Si2Cl6 on tetragonal MoSi2(112), Si-terminated, precovered with (CH3)3CN (2.4 nm⁻²), 1.65 nm² surface supercell / rev-vdW-DF2 / r_max(Cl–Si), adsorbate-internal bonds 2.05 Å / d_Si–Si of the adsorbed species 2.34 Å
SiCl4 adsorbed on Si-terminated IrSi(011) (axes b < a < c) precovered with 5.1 F per nm², 1.57 nm² surface supercell / rev-vdW-DF2 / r_max(Cl–Si), adsorbate-internal bonds 2.05 Å
SiHCl3 on Ni/Si-terminated NiSi(111) with 1.7 preadsorbed CH2CHCH2 per nm², 1.16 nm² surface supercell / rev-vdW-DF2 / r_max(Cl–Si), adsorbate-internal bonds 2.05 Å / d(Si–H) in the adsorbate 1.48 Å